Calculated properties

| crystal | symmetry | case | experimental value | method | remark | calculated band gap [eV] |
|---|---|---|---|---|---|---|
| TaNbO5 | P21/m | +3.38% shear strain between [100] and [010] | - | HSE03 | - | 3.24 |
| CuPb2Sn2 | Ccc2 | - | - | LAK | - | 0.00 |
| In2Ga2SSe3 | P3m1 | - | - | r2SCAN+D3(BJ)-ATM | - | 1.13 |
| Sn3GeSi2N8 | No. 6 | +2% biaxial strain parallel to (001) | - | PBE0@PBE | - | 2.91 |
| rock-salt scandium nitride | No. 225 | - | band gap = 0.9 eV | PW91 | - | 0.00 |
| TiSi3O8 | No. 12 | constrained to the GeSi3O8 lattice | - | HSE | - | 3.59 |
| sodium sulfide | No. 225 | - | - | GW (G0W0@PBE) | - | 4.50 |
| zinc-blende ZnS | F-43m | -0.5% biaxial strain in the (111) plane | unstrained ZnS (zinc blende, F-43m): band gap = 3.68 eV (direct, bulk) | PBE0@PBE | - | 4.09 |
| AlSbP2Br2 | No. 10 | - | - | LAK | - | 0.00 |
| In3Ga2As5 | R3m | -0.8% biaxial strain in the (11-20) plane | - | GGA-PBEsol | - | 0.00 |
| Mg5Zn3Se8 | R3m | - | - | r²SCAN | - | 0.70 |
| Ga3AlSbPAs2 | No. 6 | -0.75% biaxial strain parallel to (001) | - | PBE0@PBE | - | 1.85 |
| hafnium silicate | No. 65 | - | HfSiO4 (amorphous): band gap = 6.0 eV | B3LYP | - | 3.92 |
| Li8S3O | No. 221 | +0.75% biaxial strain parallel to (001) | - | PBE0@PBE | - | 4.70 |
| LaLuY2O6 | No. 156 | -0.75% biaxial strain parallel to (0001) | - | HSE06@PBE | - | 5.91 |
| AuSn2Sb2 | C222 | -0.75% uniaxial strain along [100] | - | GGA-PBEsol | - | 0.00 |
| NbMoRu2 | No. 123 | +0.75% biaxial strain parallel to (100) | - | GGA-PBE | - | 0.00 |
| BiSbSe3 | No. 9 | +1% biaxial strain parallel to (100) | - | HSE06@PBE | - | 1.19 |
| anti-CdI2-type dititanium oxide | - | +1% biaxial strain parallel to (0001) | - | rev-vdW-DF2 | - | 0.00 |
| Li2AgNbO4 | No. 187 | P = 4 GPa | - | GGA-PBE | - | 0.00 |
| TaMoN | No. 160 | - | - | PW91 | - | 0.00 |
| W2Mo2S7Se | Cm | -0.5% uniaxial strain along [001] | - | PBE+D3(BJ) | - | 0.80 |
| TaNb3As2Bi2 | Cm | -4.5% biaxial strain in the (010) plane | - | r²SCAN | - | 0.00 |
| BaMg2Bi2 | P-3m1 | - | - | HSE06@PBE | - | 1.23 |
| Pb2Sc2Se5 | No. 156 | P3m1 atomic arrangement with 43% mixed pairs | - | rev-vdW-DF2 | doubtful: the gap is so narrow that the bands may be crossed or inverted | 0.09 |
| Pb2BiNbO6 | No. 25 | P = 6 GPa | - | HSE06@PBE | - | 1.88 |
| lithium hexafluoroaurate | No. 148 | under biaxial strain of +1.6% in the (0001) plane, other dimensions fixed | - | HSE06@PBE | - | 4.38 |
| TiSn2S3Se3 | No. 156 | under biaxial strain of -2.25% in the (0001) plane, other dimensions fixed | - | HSE | - | 0.63 |
| Cu5AuSn2 | No. 38 | - | - | revTPSS | - | 0.00 |
| Ge2SnN4 | No. 11 | - | - | PBE0 | - | 3.00 |
| Ni3Sn2Bi2 | No. 12 | - | - | LAK | - | 0.00 |
| In2GaAlS6 | No. 187 | P = 2 GPa | - | PBE0@PBE | - | 2.16 |